Computed values

LC-ωPBE-D3(BJ)/SMD//B3LYP-D4 gives the aqueous cleavage of the Si-O bond of Si(CH3)3-OSi(OH)3 (a cluster model of a silylated oxide or low-k film) by HF2⁻ with NH4⁺ (direct mechanism with no adduct intermediate, 3 additional explicit waters, preformed etchant complex at 1 mol/L) (remark: this method missed its lab check; the change with temperature is unreliable) a log10 of the per-bond transition state theory rate in s⁻¹ at 80 °C with 1 M preformed etchant complex of -0.5. LC-ωPBE-D3(BJ)/SMD//B3LYP-D4 gives F⁻-mediated splitting of GeCl3-OGeH3 (GeO2 model cluster) at its Ge–O bond under aqueous conditions (with 3 extra explicit water molecules and 1 M etchant, via an associative route) (remark: this method missed its lab check; the change with temperature is unreliable; rough, as its top isn't a saddle) a log10 of the reaction rate per bond in 1/s from the Eyring equation at 80 °C with 1 M etchant of 4.7. PBE0-D3(BJ)/SMD//B3LYP-D4 gives the H3O⁺-assisted cleavage of the Si–N bond of Si(OH)3-NH2 (a Si3N4 model cluster) by HF in water (3 extra explicit H2O, [preassociated etchant] = 1 M, associative mechanism) (remark: this method missed its lab check; the change with temperature is unreliable; ωB97M-V's Si-N barriers are far below those from measured etch rates) a log10 of the per-bond transition state theory rate in s⁻¹ at 80 °C with 1 M preformed etchant complex of 8.9. PBE0-D3(BJ)/SMD//B3LYP-D4 predicts that the aqueous cleavage of the Si-O bond of Si(CH=CH2)(OH)2-OSiH3 (a cluster model of a low-k film or a silane's monolayer) by H3PO4 (with 3 extra explicit water molecules and 1 M etchant, via an associative route) (remark: this method missed its lab check; the change with temperature is unreliable) has a log10 of the reaction rate per bond in 1/s from the Eyring equation at 80 °C with 1 M etchant of -0.7 and a log10 of the reaction rate per bond in 1/s from the Eyring equation at 160 °C with 1 M etchant of -0.4. ωB97M-V/C-PCM//B3LYP-D4 predicts that the aqueous cleavage of the Si-O bond of SiF3-OSiH3 (a cluster model of SiO2) by water (helped by NH4⁺) (with 3 extra explicit water molecules and 1 M etchant, via an associative route) (remark: this method missed its lab check; the change with temperature is unreliable) has a log10 of the reaction rate per bond in 1/s from the Eyring equation at 80 °C with 1 M etchant of 3.3. r2SCAN-D4/SMD//B3LYP-D4 gives oxidation by aqueous peracetic acid (PAA) of the Si-H bond in silicon modeled as a Si(SiH3)(OH)2-H cluster (3 additional explicit water molecules, 1 M etchant, stepwise oxidation) (remark: this method missed its lab check; the change with temperature is unreliable) a log10 of the reaction rate per bond in 1/s from the Eyring equation at 80 °C with 1 M etchant of 3.3. LC-ωPBE-D3(BJ)/SMD//B3LYP-D4 predicts that the aqueous cleavage of the Si-Si bond of Si(SiH3)F2-SiH3 (a cluster model of silicon) by two HF (3 further explicit waters, etchant at 1 mol/L, its parts already together, associative path) (remark: this method missed its lab check; the change with temperature is unreliable) has a log10 of the per-bond transition state theory rate in s⁻¹ at 80 °C with 1 M preformed etchant complex of -4.6. PBE0-D3(BJ)/SMD//B3LYP-D4 gives SiH-Si bond cleavage on model Si(111) (corner of a Si10 cage, H caps, etchant: HF2⁻, solvent: water) (with 3 extra explicit water molecules and 1 M etchant, via an associative route) (remark: this method missed its lab check; the change with temperature is unreliable; a lower path may exist) a log10 of the reaction rate per bond in 1/s from the Eyring equation at 80 °C with 1 M etchant of -7.4. ωB97M-V/C-PCM//B3LYP-D4 gives the aqueous cleavage of the Si-O bond of Si(OH)-O at a corner of the prism Si6O9, on the edge between its two triangles, whose other corners bear H (a cluster model of SiO2) by acid hydrolysis with H3O⁺ (with 3 extra explicit water molecules and 1 M etchant, via an associative route) (remark: this method missed its lab check; the change with temperature is unreliable; probably too high, as the hydronium must stay beside the bond) a log10 of the reaction rate per bond in 1/s from the Eyring equation at 80 °C with 1 M etchant of -3.3 and a log10 of the reaction rate per bond in 1/s from the Eyring equation at 160 °C with 1 M etchant of -2.1. DLPNO-CCSD(T)/CBS//B3LYP-D4 plus ωB97M-V/SMD solvation gives neutral Ge–Si bond hydrolysis in GeHF2–SiH3 (SiGe cluster model) in water (associative reaction in pure water with 3 more waters included explicitly) (remark: this method missed its lab check; the change with temperature is unreliable; ωB97M-V's barriers for Ge and SiGe are far above those from measured etch rates) a per-bond log10 TST rate (rate in s⁻¹) in water alone at T = 80 °C of -14.7 and a per-bond log10 TST rate (rate in s⁻¹) in water alone at T = 160 °C of -11.0. DLPNO-CCSD(T)/CBS//B3LYP-D4 plus ωB97M-V/SMD solvation predicts that the aqueous cleavage of the Si-O bond of Si(CH3)3-OSi(OH)3 (a cluster model of a silylated oxide or low-k film) by HF (with 3 extra explicit water molecules and 1 M etchant, via an associative route) (remark: this method missed its lab check; the change with temperature is unreliable) has a log10 of the reaction rate per bond in 1/s from the Eyring equation at 80 °C with 1 M etchant of -7.5. ωB97M-V/C-PCM//B3LYP-D4 predicts that the aqueous cleavage of the Si-O bond of Si(CH(CH3)2)(OH)2-OSiH3 (a cluster model of a low-k film or a silane's monolayer) by water (associative reaction in pure water with 3 more waters included explicitly) (remark: this method missed its lab check; the change with temperature is unreliable) has a per-bond log10 TST rate (rate in s⁻¹) in water alone at T = 80 °C of -6.2 and a per-bond log10 TST rate (rate in s⁻¹) in water alone at T = 160 °C of -4.6. ωB97M-V/C-PCM//B3LYP-D4 gives the aqueous cleavage of the Si-Si bond of SiH2(OH)-SiH2PH2 (a cluster model of phosphorus-doped silicon) by HF (with 3 extra explicit water molecules and 1 M etchant, via an associative route) (remark: this method missed its lab check; the change with temperature is unreliable) a log10 of the reaction rate per bond in 1/s from the Eyring equation at 80 °C with 1 M etchant of -2.0. r2SCAN-D4/SMD//B3LYP-D4 gives aqueous Si–Si hydrolysis of the silicon model cluster Si(SiH3)2(OH)–SiH3 (adduct-free direct route in pure H₂O, 2 explicit waters in addition to the reactants) (remark: this method missed its lab check; the change with temperature is unreliable) a per-bond log10 TST rate (rate in s⁻¹) in water alone at T = 80 °C of -5.1 and a per-bond log10 TST rate (rate in s⁻¹) in water alone at T = 160 °C of -3.5. r2SCAN-D4/SMD//B3LYP-D4 gives the aqueous oxidation of the Si-Si bond of Si(OH)-Si at a corner of a ten-atom cage cut from silicon and capped with H, as on a (111) face (a cluster model of silicon) by peracetic acid (3 additional explicit water molecules, 1 M etchant, stepwise oxidation) (remark: this method missed its lab check; the change with temperature is unreliable) a log10 of the reaction rate per bond in 1/s from the Eyring equation at 80 °C with 1 M etchant of 1.5. PBE0-D3(BJ)/SMD//B3LYP-D4 gives the aqueous cleavage of the Si-N bond of Si(OH)3-N(SiH3)2 (a cluster model of silicon nitride) by water (helped by F⁻) (3 further explicit waters, etchant at 1 mol/L, direct path with no adduct) (remark: this method missed its lab check; the change with temperature is unreliable; ωB97M-V's Si-N barriers are far below those from measured etch rates) a log10 of the reaction rate per bond in 1/s from the Eyring equation at 80 °C with 1 M etchant of -3.3. ωB97M-V/C-PCM//B3LYP-D4 gives the aqueous cleavage of the Si-N bond of SiH(OH)2-NHSiH3 (a cluster model of silicon nitride) by H3PO4 (3 further explicit waters, etchant at 1 mol/L, associative path) (remark: this method missed its lab check; the change with temperature is unreliable; ωB97M-V's Si-N barriers are far below those from measured etch rates) a log10 of the reaction rate per bond in 1/s from the Eyring equation at 80 °C with 1 M etchant of 3.7 and a log10 of the reaction rate per bond in 1/s from the Eyring equation at 160 °C with 1 M etchant of 3.3. ωB97M-V/C-PCM//B3LYP-D4 gives the aqueous cleavage of the Si-N bond of Si(NHSiH3)(OSiH3)(OH)-NHSiH3 (a cluster model of silicon oxynitride) by HF (3 further explicit waters, etchant at 1 mol/L, associative path) (remark: this method missed its lab check; the change with temperature is unreliable; ωB97M-V's Si-N barriers are far below those from measured etch rates) a log10 of the reaction rate per bond in 1/s from the Eyring equation at 80 °C with 1 M etchant of 3.0. r2SCAN-D4/SMD//B3LYP-D4 gives the aqueous cleavage of the Mo-O bond of MoO2(OH)-OMoO2OH (a cluster model of MoO3) by two HF (3 further explicit waters, etchant at 1 mol/L, its parts already together, a path on which the metal first binds the new group) (remark: this method missed its lab check; the change with temperature is unreliable; the metal has fewer neighbors than in many solids, so may react far more easily than its film; the metal may hold too few waters; ωB97M-V's barriers on metals are below measured ones; forms with a further bridge, which can be much lower, were left out) a log10 of the per-bond transition state theory rate in s⁻¹ at 80 °C with 1 M preformed etchant complex of 7.9. r2SCAN-D4/SMD//B3LYP-D4 gives the aqueous cleavage of the Si-O bond of SiF3-OSiF3 (a cluster model of SiO2) by HF with H3O⁺ (3 further explicit waters, etchant at 1 mol/L, its parts already together, associative path) (remark: this method missed its lab check; the change with temperature is unreliable; rough, as its top isn't a saddle) a log10 of the per-bond transition state theory rate in s⁻¹ at 80 °C with 1 M preformed etchant complex of 6.3. PBE0-D3(BJ)/SMD//B3LYP-D4 gives the aqueous cleavage of the Ge-Si bond of Ge(OSiH3)(SiH3)2-SiH3 (a cluster model of SiGe under its native oxide) by water (3 further explicit waters, in pure water, direct path with no adduct) (remark: this method missed its lab check; the change with temperature is unreliable; ωB97M-V's barriers for Ge and SiGe are far above those from measured etch rates) a per-bond log10 TST rate (rate in s⁻¹) in water alone at T = 80 °C of -12.2 and a per-bond log10 TST rate (rate in s⁻¹) in water alone at T = 160 °C of -9.1. PBE0-D3(BJ)/SMD//B3LYP-D4 predicts that the breaking of the germanium-germanium bond in GeH(GeH3)F-GeH3 (a molecular model of germanium) by liquid water (associative reaction in pure water with 3 more waters included explicitly) (remark: this method missed its lab check; the change with temperature is unreliable; ωB97M-V's barriers for Ge and SiGe are far above those from measured etch rates) has a per-bond log10 TST rate (rate in s⁻¹) in water alone at T = 80 °C of -8.6 and a per-bond log10 TST rate (rate in s⁻¹) in water alone at T = 160 °C of -6.1. LC-ωPBE-D3(BJ)/SMD//B3LYP-D4 predicts that the reaction of H3O⁺(aq) with the SiO2 model cluster Si(OH)3-OSiH3 that hydrolyzes the Si–O bond (no further explicit waters, etchant at 1 mol/L, associative path) (remark: this method missed its lab check; the change with temperature is unreliable; with so few waters the separated reactants lie too high, so the etchant seems too reactive) has a log10 of the reaction rate per bond in 1/s from the Eyring equation at 80 °C with 1 M etchant of 0.4 and a log10 of the reaction rate per bond in 1/s from the Eyring equation at 160 °C with 1 M etchant of 1.7. DLPNO-CCSD(T)/CBS//B3LYP-D4 plus ωB97M-V/SMD solvation gives Ge–Si bond cleavage in Ge(SiH3)(OH)2-SiH3 (a cluster model of SiGe) by HF in aqueous solution (with 3 extra explicit water molecules and 1 M etchant, via an associative route) (remark: this method missed its lab check; the change with temperature is unreliable; ωB97M-V's barriers for Ge and SiGe are far above those from measured etch rates) a log10 of the reaction rate per bond in 1/s from the Eyring equation at 80 °C with 1 M etchant of -12.9.